Simulation summary

Q: What does r2SCAN give for TlSbB₂O₆ in Cc?
A: The VB1–VB2 splitting is 0.09 eV.

Q: What does r2SCAN+rVV10 give for CuInI₄ in I-4?
A: The VB1–VB2 splitting is 0.00 eV.

Q: What does r2SCAN give for Rb2O2 in Immm?
A: The VB1–VB2 splitting is 0.36 eV.

Q: What does r2SCAN+rVV10 give for ordered RbCd₀.₅Zn₀.₅Cl₃ in R-3?
A: The VB1–VB2 splitting is 0.00 eV.

Q: What does r2SCAN give for Fr₄Pd(PO₄)₂ in P-1?
A: The VB1–VB2 splitting is 0.14 eV.

Task: estimate the r2SCAN+rVV10 result for C₄H₆O₂S₄ in P-1.
Answer: VB1–VB2 splitting 0.09 eV

Task: estimate the r2SCAN+rVV10 result for C16H18N2O in P-1.
Answer: VB1–VB2 splitting 0.10 eV

Q: What does r2SCAN give for Cu₃TaTeS₃ in R3m?
A: The VB1–VB2 splitting is 0.00 eV.

Task: estimate the r2SCAN+rVV10 result for Sn2SeS3 in R-3m.
Answer: VB1–VB2 splitting 0.00 eV

Task: estimate the r2SCAN result for Ca₅SnS₆ in C2/m.
Answer: VB1–VB2 splitting 1.11 eV

Task: estimate the r2SCAN+rVV10 result for nitrosyl fluoride in P2₁2₁2₁.
Answer: VB1–VB2 splitting 0.00 eV

Q: What does r2SCAN give for Sr₇O(BO₃)₄ in C2/c?
A: The VB1–VB2 splitting is 0.00 eV.

Task: estimate the r2SCAN+rVV10 result for ordered BaTe₀.₅S₀.₅ in R-3m.
Answer: VB1–VB2 splitting 0.00 eV

Q: What does r2SCAN+rVV10 give for C₁₅H₁₆N₂O₆ in P2₁?
A: The VB1–VB2 splitting is 0.00 eV.

Task: estimate the r2SCAN+rVV10 result for Cs₅ClF₄ in C2/m.
Answer: VB1–VB2 splitting 0.02 eV

Task: estimate the r2SCAN+rVV10 result for C₁₄H₁₆N₂OS in P2₁.
Answer: VB1–VB2 splitting 0.01 eV

Task: estimate the r2SCAN result for NaGaAs in C2/m.
Answer: VB1–VB2 splitting 0.61 eV

Task: estimate the r2SCAN result for TmAc₃P₂N₆ in P-3m1.
Answer: VB1–VB2 splitting 0.43 eV

Task: estimate the r2SCAN result for ScHSe in P-6m2.
Answer: VB1–VB2 splitting 1.27 eV

Task: estimate the r2SCAN+rVV10 result for rubidium tetraphenylborate in I-42m.
Answer: VB1–VB2 splitting 0.00 eV

Q: What does r2SCAN+rVV10 give for KLiCeSe₃ in P2₁/m?
A: The VB1–VB2 splitting is 0.07 eV.

Q: What does r2SCAN give for Li₂AgPaS₄ in P2/m?
A: The VB1–VB2 splitting is 0.44 eV.

Q: What does r2SCAN give for SrTb₂S₄ in Pnma?
A: The VB1–VB2 splitting is 0.03 eV.

Task: estimate the r2SCAN+rVV10 result for Ca5Sb2Te2 in Cmce.
Answer: VB1–VB2 splitting 0.00 eV